Crystal; Functional; Remark; Site-to-site variation (standard deviation) of the +1/-1 defect level [eV]; Standard deviation of the (+1/-1) charge transition level over sites, after any downhill hop in each charge state [eV]
interstitial hydrogen in low-density amorphous InGaZnO4 (4.75 g/cm³); DFT (r2SCAN); "a learned potential made the glass; not checked against measurements; the RPA puts such levels lower in energy; some of its traps are shallow in r2SCAN, and may ionise in a larger cell"; 0.19; 0.19